Calculated properties

| formula | space group | system | theory | remark | result |
|---|---|---|---|---|---|
| gaseous Cu(CH3NC(CH2)NCH3) | - | - | ωB97M-V//ωB97X-D3(BJ) | - | ground-state spin degeneracy 2S+1 2 |
| Li-Si co-doped h-BN-like AlN (2.08% Li, 4.17% Si of cation sites), constrained to be planar | - | cell and ions relaxed to zero stress, single Al45Si2LiN48 SQS cell | r2SCAN+rVV10 | - | effective CN of N 4.6; mean bond length around N 1.937 Å |
| the reaction Al(N(CH3)2)3Cl* → Al(N(CH3)2)2Cl* + N(CH3)2* on Al/Cu-terminated η2-CuAl(001) (axes b < c < a) | - | - | rev-vdW-DF2 | this method missed its lab check; DFT didn't follow the whole path | Ea from the adsorbed reactant 0.83 eV |
| ZnMgO2 | Pmc21 | substitutional rhodium impurity at the zinc site, ordered alloy, chemical potentials referenced to the elemental phases | rev-vdW-DF2 with HSE06 band edges | not checked against measurements | energy of defect formation with the Fermi level at the gap centre 3.87 eV; equilibrium charge state for a mid-gap Fermi level 1 e |
| elemental tantalum (Ta) | Im-3m | vacancy-assisted yttrium migration, on the Ta sublattice, in a pair with one Ta vacancy | optB86b-vdW on r2SCAN geometries | not checked against measurements | activation energy for migration in three dimensions 1.03 eV; maximum saddle-point energy of the dopant-moving jumps, with the lowest dopant–vacancy pair as zero 0.19 eV |
| metathesis reaction SiH2Br2 + BH3 → SiH3Br + BH2Br in the gas phase | - | - | transition-state theory with Eckart tunneling on ωB97M-V//ωB97X-D3(BJ) | not checked against measurements | log10 of the per-collision reaction probability at 100 °C in the high-pressure limit -10.7; log10 of the per-collision reaction probability at 200 °C in the high-pressure limit -9.3; log10 of the per-collision reaction probability at 300 °C in the high-pressure limit -8.5; log10 of the per-collision reaction probability at 400 °C in the high-pressure limit -7.8 |
| AlN(0001) surface with three F atoms per four surface Al atoms | - | Zn atom (in C2H5Zn; bonded to C, and to 3 F of the surface) of reacted ZnEt2 (split into C2H5Zn (on F) and C2H5 (on Al)), adsorption density 1.00 nm⁻² | HSE06 ΔSCF on r2SCAN+rVV10 geometries | not checked against measurements; the slab has an unscreened polarization field; other products may be lower | core-level Zn 2p3/2 binding-energy shift relative to Zn bonded to 2 C in gaseous ZnEt2 -0.46 eV |
| F at the Ir/TaN coincidence phase boundary, (111) plane of Ir against the N-terminated (0001) plane of WC-type TaN | - | interfacial solute density of one atom per 1.02 nm², 16:13 surface cells in coincidence at 13.9°, TaN side strained by 2.7% and 2.7% | r2SCAN meta-GGA | not checked against measurements; an idealized interface, with no sites tried inside the TaN | solute binding energy at the most stable site relative to a substitutional site in bulk Ir, negative if bound -3.33 eV |
| splitting of surface-bound SiH2I2 into surface-bound SiHI2 and one hydrogen adatom on the Si termination of C54-TiSi2(111) precovered with CH3CH(CH3)O at an areal density of 4.4 nm⁻² | - | surface cell area 1.36 nm² | r2SCAN+rVV10//rev-vdW-DF2 | the same calculation in rev-vdW-DF2 missed its lab check on clean surfaces' barriers; the layer has a lower arrangement that the search missed; the surface itself rearranges; counts from the reactant's rearranged layer; the top may be too high, as its layer is in a higher form than the reactant's; the search may have missed a lower arrangement of the layer | apparent activation barrier, referenced to the gas-phase reactant 1.92 eV |
| amorphous In-Ga-Zn oxide (In:Ga:Zn = 10:1:1) | - | O atom (bonded to 2 In and 1 Ga; 2.70 Å from the defect) at interstitial H (charge -1; as a hydroxyl; nearest metals In at 2.5 Å, In at 2.6 Å, In at 2.7 Å, In at 2.7 Å and In at 3.0 Å) | HSE06 on r2SCAN geometries | such values missed their lab check; a learned potential made the glass; it may ionize in a larger cell; metals trap two of the electrons, and in HSE06 such forms are almost never as stable as charge +1; includes a lasting rearrangement of the glass | ¹⁷O quadrupole coupling C_Q (eQV_zz/h) -3.46 MHz |
| Ga2O3 (amorphous) | - | Ga atom (neighbours O at 1.87, 1.93, 1.97 and 1.99 Å; H at 1.63 Å; nearest metal Ga at 3.02 Å; 1.63 Å from the defect) at interstitial H (charge -1; as H on metal; nearest metals Ga at 1.6 Å, Ga at 1.8 Å, Ga at 2.8 Å, Ga at 2.9 Å and Ga at 3.0 Å) | HSE06 on r2SCAN geometries | such values missed their lab check; a learned potential made the glass; usually not the lowest form at this charge | ⁷¹Ga quadrupolar coupling constant C_Q 29.6 MHz; EFG asymmetry parameter η 0.71 |
| (101) surface of α-cristobalite SiO2 with a single-silanol density of 4.9 nm⁻² | - | W atom (in CH3F4W; bonded to 4 F and C, and to O of the surface) of the adsorbed product of the step O-WF5* + AlMe3 → O-WMeF4* + AlMe2F (earlier: WF6 binds at O-H and loses F as HF), adsorption density 0.61 nm⁻² | r2SCAN+rVV10 | the product may have lower forms | shortest W–F bond length 1.85 Å; largest bonded W–F distance 1.90 Å; W–C bond length 2.11 Å; adsorbate–substrate bond distance d(W–O) 1.83 Å; z coordinate relative to the highest non-hydrogen atom of the slab without adsorbate 1.8 Å |
| (0001) face of wurtzite-structure ZnO after hydroxylation, carrying 5.6 OH bridges per nm² | - | surface Zn atom (bonded to 3 O, and to O of the adsorbate; 1.2 Å below the adsorbate-free surface's top heavy atom) beside the adsorbed product of the step O-H* + Ti(OiPr)4 → O-Ti(OiPr)3* + iPrOH, adsorption density 0.92 nm⁻² | PBEsol ΔSCF on r2SCAN+rVV10 geometries | its lab check passed, but had no case like this; the slab has an unscreened polarization field; the slab's own field lowers the top's lines by roughly 0.2 eV against the substrate's; the product may have lower forms | Zn 2p3/2 BE shift from the substrate signal 0.16 eV |
| In-Zn-O in the amorphous phase (In:Zn at. ratio 1:3) | - | without defects | LAK on r2SCAN geometries | such values missed their lab check; a learned potential made the glass | per-sample mean magnitude of the ¹⁷O nuclear quadrupole coupling constant C_Q, averaged across 7 quenched samples 2.31 MHz; average magnitude of the ¹⁷O quadrupole coupling constant C_Q, lowest of 7 melt-quenched structures 2.21 MHz; mean absolute ¹⁷O quadrupolar coupling constant C_Q (maximum of 7 quenched samples) 2.44 MHz; 1σ inter-sample scatter of the mean ¹⁷O NQCC magnitude, C_Q, over 7 quenched models 0.10 MHz; average absolute ⁶⁷Zn quadrupole coupling constant C_Q over 7 quenched models 20.9 MHz; mean size of the quadrupole coupling C_Q of ⁶⁷Zn, lowest of 7 quenched samples 19.3 MHz |
| Ge dangling bond with three Ge back-bonds in the near-interface region of Ge(001) covered by HfO2 | - | 0.6 Å into the Ge from interface 1, the upper (001) face of Ge against HfO2, total charge 0, reaction: Ge-H → H in one of that atom's back bonds | HSE06 + transition-state theory with a kT/h prefactor | one path at one site in one model; the bonds that change differ from those named; the reactants have a lower arrangement; not checked against measurements | order of magnitude, log10(k/s⁻¹), of the forward rate with zero-point vibrational energy correction at 125 °C 8.7; order of magnitude, log10(k/s⁻¹), of the forward rate with zero-point vibrational energy correction at 400 °C 10.7 |
| T-phase (P42/nmc) ZrO2 (101) film with 6 layers of metal ions and vacuum on both sides | - | Ca one cation layer below the outermost, 1 Ca-for-Zr substitution and 1 missing O per 45 Å² cell, nothing adsorbed, axes of the 3.6 × 3.6 × 5.2 Å cell | r2SCAN+rVV10 | not checked against measurements | mean Ca ECoN 7.7; mean Ca bond distance 2.387 Å; mean Ca Bader charge 1.60 e; d_min(Ca–V_O) 4.05 Å; mean change in the vectors of bonds distant from the dopant sites 0.02 Å |